crystal  symmetry  case  method  remark  result  experimental value
Pb₂SnS₃  Immm  optimized from an Immm cell  HISS  -  computed Eg^dir 0.527 eV  -
Ba₃Be₃As₂PH₃  R3  ε_biax = +1.6% in the (10-10) plane  DFT-PBEsol  doubtful: two programs disagree under PBEsol  hole effective mass mh* harmonically averaged over directions 1.119 m_e  -
Al₆Si₅  R-3c  +2% [0001] uniaxial strain  DFT-HSE06  -  lattice parameter a 11.22 Å; unit-cell parameter c 11.69 Å; volumetric mass density 2.364 g cm⁻³; avg. NN distance rNN 2.466 Å; shortest Si–neighbor distance in the first coordination shell 2.384 Å; longest center-to-vertex distance in the Si coordination polyhedron 2.609 Å  -
Ag₃Co₃Al  R3m  -  DFT-PBEsol  -  volumetric mass density 9.217 g cm⁻³; avg. NN distance rNN 2.591 Å; lattice parameter a 2.699 Å; unit-cell parameter c 45.19 Å; avg. NN distance at the Co site (12 neighbors) 2.658 Å  -
chalcopyrite CuBS₂  -  sheared by +1.12% between the [110] and [001] axes  DFT-r2SCAN  -  strain-induced change in total energy 0.479 meV per atom; τ 0.978 GPa  -
rock-salt germanium selenide  Fm-3m  -  MACE-MPA-0 (machine-learned potential)  -  formation energy per atom -0.22 eV/atom  GeSe (Pnma): formation enthalpy = -50.3 kJ/mol (298.15 K)
CaAuGa₆  P4/mmm  external pressure of 20 GPa  rVV10  -  DOS near EF (about ±0.2 eV) 0.167 states/eV per atom  -
Pb₇SnS₈  Fm-3m  -  DFT-r2SCAN  -  lattice parameter a 11.91 Å; volumetric mass density 7.173 g cm⁻³; avg. NN distance rNN 2.966 Å  -
MgCd₂HgTe₄  P3m1  10% unlike-species pairs, P3m1 ordering  DFT (LDA)  -  cell volume per atom 33.3 Å^3/atom  -
Co₂AgCuAl₆  P3m1  -  AM05  -  DOS near EF (about ±0.2 eV) 0.370 states/eV per atom  -
InGeP  P3m1  ε_biax = +1.5% in the (0001) plane  B1WC  -  computed Eg^dir 0.623 eV  -
Al5N2P2As  I-4m2  -  vdW-DF3-opt1  -  computed VBM–CBM gap 0.00 eV  -
CoPt₆Al  P4/mmm  -  EAM (force field)  -  cell volume per atom 14.5 Å^3/atom  -
Nb2Mn3Pt  P63/mmc  -  PET-OMat-S (machine-learned potential)  -  arithmetic mean of the Voigt and Reuss shear moduli 77.41 GPa; Hill Young's modulus EH 207.2 GPa; c11 312.2 GPa; c12 146.7 GPa; c13 171.2 GPa; c33 320.7 GPa  -
C₈H₂₈F₆N₂O₄V₂  P-1  -  rVV10  -  minimum optical phonon frequency ω_min at the Γ point (imaginary modes negative) 43.86 1/cm  -
Fr₂ZnCdAs₂  P-6m2  ε_biax = +1% in the (0001) plane  DFT-PBEsol  -  strain-induced change in total energy 1.830 meV per atom; average of the two in-plane principal stresses (tension taken as positive) 0.897 GPa  -
TaPtSi  Pnma  -  HSE03  -  computed VBM–CBM gap 0.00 eV  -
Sc4Sb2PS  P4/mmm  -  DFT-PBEsol  without LO-TO splitting  highest Γ-point phonon frequency 297 1/cm  -
ScAg₅  C2/m  -  SevenNet-0 (machine-learned potential)  -  bulk modulus B0 82 GPa  -
Co3Bi  I4/mmm  -  PET-OMat-S (machine-learned potential)  -  formation energy per atom 0.44 eV/atom  -
Co2NbGe2  I4/mmm  -  DFT-PBEsol  -  bulk modulus B0 198 GPa  -
Sc₄In₃N₇  I4/mmm  external pressure of 6 GPa  DFT-PBEsol  -  computed Eg^dir 0.453 eV  -
NbTi₂O₆  P312  -  HLE17  doubtful: the cells may be in different spin or electronic states, so their differences needn't come from the stated change  DOS near EF (about ±0.2 eV) 0.757 states/eV per atom  -
Cu₂FeAlO₄  P-3m1  -  rigid-ion Morse (force field)  -  minimum optical phonon frequency ω_min at the Γ point (imaginary modes negative) -76.12 1/cm  -